1. O vacancy with added H near the interface of amorphous Al2O3 on β-Ga2O3(-201), 3.3 Å from interface 1 on the β-Ga2O3 side: HISS (remark: one site in one model; the passivant doesn't stay bonded at the defect; the same calculation in HSE06 missed its lab check) ε(+3/+1) − E_VBM(β-Ga2O3) 2.75 eV